Calculated properties

Compound  Symmetry  Functional  Magnetization M [Bohr magnetons per atom]
BiF3  Pnma  DFT-r2SCAN  0.0
Pd3Bi2P  Cmc21, no. 36  DFT-r2SCAN  0.0